compound & symmetry & method & result \\
\hline
orthorhombic La4PtAg3 & Pmm2 & r2SCAN & nearest neighbours (La–Pt) 2.98 Å; nearest neighbours (Ag–Ag) 3.00 Å; nearest neighbours (Pt–Ag) 3.08 Å; nearest neighbours (La–Ag) 3.17 Å \\
tetragonal MgRu4Si3 & P4/mmm & r2SCAN & nearest neighbours (Ru–Si) 2.50 Å; nearest neighbours (Mg–Ru) 2.59 Å \\
tetragonal V2Ni2Pd & P4/mbm & r2SCAN & nearest neighbours (V–Ni) 2.38 Å; nearest neighbours (Ni–Pd) 2.69 Å \\
monoclinic cadmium tetrabromoaluminate & C2/m & r2SCAN+rVV10 & nearest neighbours (Al–Br) 2.26 Å; nearest neighbours (Cd–Br) 2.77 Å \\
rhombohedral RaPuCl6 & R-3 & r2SCAN+U & nearest neighbours (Pu–Cl) 2.61 Å; nearest neighbours (Ra–Cl) 3.20 Å \\
triclinic RbNa2MnI6 & P1 & r2SCAN+U+rVV10 & nearest neighbours (Mn–I) 2.73 Å; nearest neighbours (Na–I) 3.02 Å; nearest neighbours (Rb–I) 3.61 Å \\
tetragonal Mn5Al2SiB2 & P4/mbm & r2SCAN & nearest neighbours (Mn–B) 2.06 Å; nearest neighbours (Mn–Si) 2.38 Å; nearest neighbours (Al–B) 2.40 Å \\
tetragonal BaIr2GaSi & P4/nmm & r2SCAN & nearest neighbours (Ir–Si) 2.45 Å; nearest neighbours (Ir–Ga) 2.58 Å; nearest neighbours (Ba–Ir) 3.23 Å \\
monoclinic Li2UNbO6 & P21/c & r2SCAN+U & nearest neighbours (Li–O) 1.97 Å; nearest neighbours (Nb–O) 1.99 Å; nearest neighbours (U–O) 2.14 Å \\
monoclinic KNbSiO5 & C2/c & r2SCAN & nearest neighbours (Si–O) 1.64 Å; nearest neighbours (Nb–O) 1.93 Å; nearest neighbours (K–O) 2.47 Å \\
CsCdAmTe3 & Cmcm & r2SCAN+rVV10 & nearest neighbours (Cd–Te) 2.80 Å; nearest neighbours (Am–Te) 3.16 Å; nearest neighbours (Cs–Te) 3.79 Å \\
tetragonal U3Al2Si3 & I4cm & r2SCAN & nearest neighbours (Al–Si) 2.56 Å; nearest neighbours (U–Si) 2.75 Å \\